formula	symmetry	system	functional	remark	result	measured
Ag5Te2Se	C2/c	(010)-oriented surface, thickness t = 13.4 Å	r²SCAN	-	electronic DOS in a window of about ±0.2 eV centered on the Fermi energy 0.435 states/eV per atom	-
SnGePbSi5	Cm	neutral missing Sn atom, 32-atom simulation cell	rev-vdW-DF2	-	electronic DOS in a window of about ±0.4 eV centered on the Fermi energy 0.243 states/eV per atom	-
SnPb3S2Se2	P4/mmm	(110)-oriented surface, thickness t = 11.9 Å	HSE06	-	theoretical minimum vertical band gap 1.669 eV	-
Co8Mn4Si3Ge	Pm-3m	-	PBEsol	-	alloy formation enthalpy from the Fm-3m parent compounds MnCo2Si and MnCo2Ge 0.961 meV/atom	-
Sn2Au3Sb	C2/c	(110)-oriented surface, thickness t = 13.1 Å	PBEsol	doubtful	electronic DOS in a window of about ±0.2 eV centered on the Fermi energy 0.425 states/eV per atom	-
GaAl4Sb5	I-4m2	-	HSE06	-	lattice parameter a 4.363 Å; c 30.78 Å; calculated density 4.458 g/cc; mean nearest-neighbor separation 2.669 Å; shortest interatomic distance 2.664 Å	-
Ni2Co	C2/c	(110)-oriented surface, thickness t = 10.6 Å	r²SCAN	-	work function φ 4.5 eV	-
IrSrO4	C2/c	(001)-oriented surface, thickness t = 10.2 Å	r²SCAN	-	surface energy 0.5 J m-2	-
InGaZnO4	R3m	Hf substituting for Ga, 1 in 4	TASK	-	theoretical largest gap near EF 2.676 eV; theoretical occupied-unoccupied gap 0.000 eV	undoped InGaZnO4 (R-3m): band gap = 3.5 eV (single crystal)
Ca5MgS6	C2/m	neutral O interstitial, 36-atom cell	r²SCAN	-	theoretical largest gap near EF 2.952 eV; theoretical occupied-unoccupied gap 2.952 eV	-
GaPt5As	P4/mmm	neutral interstitial H atom, 28-atom simulation cell	HISS	-	electronic DOS in a window of about ±0.4 eV centered on the Fermi energy 0.170 states/eV per atom	-
TaNa3S4	I-42m	(100)-oriented surface, thickness t = 9.2 Å	HSE06	-	theoretical minimum vertical band gap 2.605 eV	-
Y4Mg5Ca	P4/mmm	(101)-oriented surface, thickness t = 11.1 Å	PBEsol	-	electronic DOS in a window of about ±0.2 eV centered on the Fermi energy 1.226 states/eV per atom	-
cubic perovskite BaMoO3	Pm-3m	Na substituting for Ba, 25% Na	r²SCAN	-	electronic DOS in a window of about ±0.4 eV centered on the Fermi energy 0.346 states/eV per atom	-
AlAg2Pd2	I4/mmm	(110)-oriented surface, thickness t = 4.1 Å	MS0	-	work function φ 4.5 eV	-
Bi6CaSr	P4/mmm	neutral Bi-on-Ca antisite defect, 32-atom simulation cell, with respect to the elemental phases	PBEsol	-	ΔEf 2.8 eV	-
MoWZn2N4	P-6m2	-	HISS	-	theoretical minimum vertical band gap 2.539 eV	-
PtSnS2Te2	Imm2	(010)-oriented surface, thickness t = 7.8 Å	PBEsol	-	CBM depth below vacuum 4.7 eV	-
GaNi4Ta	C2/m	(010)-oriented surface, thickness t = 11.7 Å	HSEsol	-	work function φ 4.7 eV	-
KRb4F5	I4/m	-	PBEsol	-	electron band mass 0.48 m0	-
Pb4AtI7	Cm	-	r2SCAN+rVV10	-	volume 43 Å3/atom	-
SrBe2PAs	I4mm	neutral Be vacancy, 25-atom cell, from the pure elements	r²SCAN	-	ΔEf 2.0 eV	-
Al2AuZr	Cmcm	(100)-oriented surface, thickness t = 10.2 Å	rMS-RPBEl	doubtful: it includes the strain energy of another functional's geometry	surface energy 1.6 J m-2	-
Pt4LaCa	F-43m	substitutional Au impurity at the Pt site, 1 in every 16 substituted	PBEsol	-	electronic DOS in a window of about ±0.4 eV centered on the Fermi energy 0.547 states/eV per atom	-
SrAu6Ge	R-3m	(11-20) surface, 13.7 Å film	PBEsol	-	surface energy 0.9 J m-2	-
SnGaBa2As	P21/m	(010)-oriented surface, thickness t = 9.2 Å	HSE06	-	theoretical bandgap energy 0.3 eV	-
CoLiRb2Cl6	P-3m1	(11-20)-oriented surface, thickness t = 10.3 Å	PBEsol	-	surface energy 0.2 J m-2	-
RuCaSrBaO6	F-43m	-	PBEsol+DMFT	not the ground state	maximum PM-phase persistent d-shell moment 1.387 μB; largest instantaneous d-shell moment m_inst 2.082 μB; ratio of the quasiparticle effective mass to the band mass 2.207	-
Bi2Pd	Fm-3m	-	SCAN	-	electronic DOS in a window of about ±0.4 eV centered on the Fermi energy 0.374 states/eV per atom	-
USOCl2	R3m	-	r2SCAN+D3(BJ)	-	calculated density 4.903 g/cc; mean nearest-neighbor separation 2.312 Å; average distance between each O atom and its closest neighbour 1.750 Å; average distance between each S atom and its closest neighbour 2.261 Å	-
Al2Ir3Mo	P4/mmm	-	r2SCAN+SOC	-	E_form -0.8 eV/atom	-
In8N3As5	I-4m2	substitutional S impurity at the As site (site 2 of 2), 1 in every 10 substituted	r²SCAN	-	lattice parameter a 8.070 Å; c 11.26 Å; ⟨dNN⟩ (dopant site, 4-fold coordination) 2.597 Å; per-atom volume change ΔV/V0 -0.547 %	-